Calculated properties

We ran PBEsol ΔSCF on r2SCAN+rVV10 geometries on a C atom (bonded to 3 H and N; one of 6 alike) of intact adsorbed Al(NMe2)3 on silanol-terminated SiO2 (α-cristobalite, (101) face) with 4.9 single ≡Si–OH sites per nm² (coverage 0.61 per nm²) (remark: not checked against measurements; at best metastable, as a reacted form is lower) and found that its C 1s XPS chemical shift from C bound to 3 H and one N in gas-phase Al[N(CH3)2]3 is -0.23 eV.
When a C atom (bonded to 2 H, O and C) of intact adsorbed EtOH on pristine (-111) facet of m-HfO2 (coverage 0.76 per nm²) is calculated with PBEsol ΔSCF on r2SCAN+rVV10 geometries (remark: not checked against measurements), the core-level C 1s binding-energy shift (relative to C bonded to 2 H, O and C in gaseous EtOH) is -0.52 eV.
We ran RPBE ΔSCF on r2SCAN+rVV10 geometries on a C atom (in C7H20NSi, which has no bond to the surface; bonded to 3 H and C; one of 2 alike) of reacted SiMe3(NEt2) (turned into C7H20NSi (with H from the slab, with no bond to the surface)) on Ru(0001) with one fcc-bound H atom per top-layer Ru atom (coverage 0.99 per nm²) (remark: not checked against measurements; other products may be lower; the hole is probably overscreened in this small cell; a charge-transfer final state, so the main line may lie higher) and found that its core-level C 1s binding-energy shift (relative to C bonded to 3 H and C in gaseous SiMe3(NEt2), after adding the adsorbate-free surface's work function) is 0.88 eV.
When a C atom (in C2H4O2; bonded to 2 O and C, and to Si of the surface) of reacted acetic acid (inserted into a surface Si-Si bond) on Si(100)-(2×1), with one H on each dimer atom (coverage 0.85 per nm²) is calculated with PBEsol ΔSCF on r2SCAN+rVV10 geometries (remark: not checked against measurements; other products may be lower), the chemical shift ΔEb of the carbon 1s binding energy relative to carbon bonded to 2 oxygen atoms and to carbon in AcOH vapour is -3.16 eV.
When a C atom (in C9H17HfN2; bonded to 3 H and N; one of 4 alike) of reacted HfCp(NMe2)3 (split into C9H17HfN2 (on Mo and O) and C2H6N (on Mo)) on Mo(110) slab with a p(2×1) array of O adatoms in threefold-coordinated hollows (½ monolayer) (coverage 0.89 per nm²) is calculated with r2SCAN ΔSCF on r2SCAN+rVV10 geometries (remark: not checked against measurements; other products may be lower), the C 1s CLS (ref.: C bonded to 3 H and N in HfCp(NMe2)3 gas, WF of adsorbate-free surface added) is -0.54 eV, the initial-state part of the C 1s shift (relative to C bonded to 3 H and N in gaseous HfCp(NMe2)3, after adding the adsorbate-free surface's work function) is 1.33 eV and the final-state (screening) part of the C 1s shift (relative to C bonded to 3 H and N in gaseous HfCp(NMe2)3, after adding the adsorbate-free surface's work function) is -1.87 eV.
When a C atom (in C2H6N; bonded to 3 H and N; one of 2 alike) of reacted Ta(NMe2)5 (split into C8H24N4Ta (on Al and O) and C2H6N (on Al)) on clean α-Al2O3(0001) (coverage 0.73 per nm²) is calculated with r2SCAN ΔSCF on r2SCAN+rVV10 geometries (remark: not checked against measurements; other products may be lower), the core-level C 1s binding-energy shift (relative to C bonded to 3 H and N in gaseous Ta(NMe2)5) is -0.60 eV, the initial-state part of the C 1s shift (relative to C bonded to 3 H and N in gaseous Ta(NMe2)5) is 0.00 eV and the final-state (screening) part of the C 1s shift (relative to C bonded to 3 H and N in gaseous Ta(NMe2)5) is -0.60 eV.
We ran PBEsol ΔSCF on HSE06 geometries on a C atom (bonded to 4 Si at 1.85 to 1.88 Å; 4.0 Å into the 4H-SiC from the interface at the Si face (0001) of 4H-SiC) in a stack of SiO2/4H-SiC stack with (0001) and (000-1) interfaces (remark: atoms' shifts narrowly missed their lab check; one small model of the interface) and found that its C 1s binding energy shift relative to the average inside the 4H-SiC is -0.28 eV, its C 1s core-level shift in the initial-state approximation with respect to the average line inside the 4H-SiC is -0.35 eV and its final-state part of the C 1s CLS (vs. 4H-SiC interior mean) is 0.07 eV.